[scalar-relativistic CCSD(T)] pair of neutral Nb atoms in vacuum, classical trajectories on the repulsive branch of the lowest potential curve found, at the stated c.m. energy (remark: not checked against measurements): cross section for momentum transfer at an energy of 100 eV = 4.44 Å², cross section for momentum transfer at an energy of 300 eV = 2.99 Å², cross section for momentum transfer at an energy of 1000 eV = 1.71 Å²
[one-shot HSE06 on r2SCAN+rVV10 orbitals and geometries] slab model of the orthorhombic Pca21 ZrO2 (011) surface (free-standing, 10 cation layers), polar along c, both faces bare and identified by their as-cleaved polarity (remark: not checked against measurements; the film left that phase as it relaxed, and what it became depends on the search; the k-mesh can miss a band edge): ionization energy (IE) of the surface toward which the polarization points = 6.94 eV, IP (P⁻ surface) = 6.94 eV, electron affinity (EA) on the face with positive polarisation charge = 1.61 eV, depth of the conduction band minimum below the vacuum level of the negative polar face = 1.61 eV, calculated band gap (counting any surface states) = 5.33 eV
[LAK on r2SCAN geometries] amorphous In-Ga-Zn oxide (In:Ga:Zn = 1:3:2), O atom (bonded to 1 In and 2 Ga; 3.32 Å from the defect) at interstitial H (charge -1; as H on metal; nearest metals Ga at 1.6 Å, Zn at 2.0 Å, Ga at 2.6 Å, Ga at 2.9 Å and Ga at 3.0 Å) (remark: such values missed their lab check; a learned potential made the glass; usually not the lowest form at this charge): ¹⁷O QCC (C_Q) = 4.66 MHz
[r2SCAN + spin-orbit coupling] post-perovskite NaIrO3, crystal structure from r2SCAN, cell edges a, c, b in order of increasing length: a-axis ρ₀λ figure of merit in the constant-mean-free-path approximation = 11.2 ×10⁻¹⁶ Ω m², b-axis ρ₀λ figure of merit in the constant-mean-free-path approximation = 968 ×10⁻¹⁶ Ω m², (ρ₀λ)_c, constant mean free path = 22.5 ×10⁻¹⁶ Ω m², ρ×λ figure of merit (constant mean free path, from the isotropic average of the conductivity tensor) = 22.2 ×10⁻¹⁶ Ω m²